Calculated properties

At the PBE level, a two-dimensional crystal of germanium diselenide shows a cell length a of 3.709 angstrom and a z_max − z_min of the atomic positions of 3.071 angstrom.